DFT results

Tl5ScS4 in C2/m, #12, 2D sheet, 1 layer by rVV10 -> electron affinity 4.0 eV
arsenious oxide, neutral oxygen vacancy (site 2 of 3) in a sheet, 20-atom cell by DFT (PBEsol) -> electron affinity 2.7 eV
Sn2HfS2Se4, 2D sheet by SCAN+rVV10 -> electron affinity 5.5 eV
Zn3HgCdTe5(11-20) slab in R3m, #160, 8.8 Å film by BEEF-vdW -> electron affinity 4.1 eV
yttrium disulfide(001) slab in P21/c, #14, 3.9 Å film by DFT (r2SCAN) -> electron affinity 3.6 eV
orthorhombic calcium metaplumbate(001) slab, 11.3 Å film by MS0 -> electron affinity 5.2 eV
ScLiSi2O6 clinopyroxene(001) slab in C2/c, #15, 10.1 Å film by DFT (r2SCAN) -> electron affinity 2.8 eV
PtSnO4 in C2/m, #12, 2D sheet, 2 layers by sX-LDA -> electron affinity 5.5 eV
InNaSi2O6 clinopyroxene(001) slab, 10.3 Å film by hybrid DFT (HSE06) -> electron affinity 3.8 eV
AgYSe2(11-20) slab in P-3m1, #164, 4.0 Å film by DFT (PBEsol) -> electron affinity 4.0 eV
GaSn2CuO4(100) slab in C2/m, #12, 5.6 Å film by mBEEF -> electron affinity 2.7 eV
AlInSe2(100) slab in P-1, #2, 9.9 Å film by DFT (PBEsol) -> electron affinity 3.7 eV
ilmenite-type TiSnO3 in R-3, #148, 2D sheet, 2 layers by optPBE-vdW -> electron affinity 3.3 eV
HgCd2MgTe4, slab cut parallel to the (11-20) plane, about 9 Å thick, with Se for the outermost Te by hybrid DFT (HSE06) -> electron affinity 4.1 eV
HfP2O6F2 in P-3m1, #164, 2D sheet, 2 layers by MGGAC -> electron affinity 2.8 eV
Sr2InNbO6 in P21/c, (010) surface, 8.6 Å film by r²SCAN+D3(BJ)-ATM -> electron affinity 3.0 eV
CdPb4S5(001) slab in I4/m, #87, 5.9 Å film by TM -> electron affinity 2.8 eV
TaZn2N3(100) slab in Cmc21, #36, 9.7 Å film by hybrid DFT (HSE06) -> electron affinity 2.8 eV
CuSiAsS in R3m, (11-20) surface, 3.8 Å film by v2-sregTM -> electron affinity 4.1 eV
HgTeCl in P-1, #2, 2D sheet, 4 layers by PBEsol+D3(BJ) -> electron affinity 4.6 eV
TiZr2HfS8 in P2, #3, 2D sheet, 2 layers by rev-vdW-DF2 -> electron affinity 5.7 eV
MgCdTe2 in Pmn21, (110) surface, 11.9 Å film by hybrid DFT (HSE06) -> electron affinity 3.5 eV
GaZnAgS3(010) slab in Cm, #8, 5.7 Å film by hybrid DFT (HSE06) -> electron affinity 3.6 eV
cadmium hexafluorozirconate(001) slab in Fm-3m, #225, 4.2 Å film by WC -> electron affinity 4.6 eV